According to PBEsol on HSE06 bands with spin–orbit coupling, valence-band holes in chalcopyrite ZnSiAs2 [I-42d, tetragonal] has a density of states mass of all valleys at 300 K of 0.36 m_e, an effective density of states at 300 K of 0.53 ×10¹⁹ per cm³, a modelled Seebeck coefficient at 1e18 per cm3 at 300 K of 320 μV/K, a modelled highest power factor at 300 K of 19 μW/(cm K²), an electronic permittivity of 10.9 and a static permittivity of 12.5.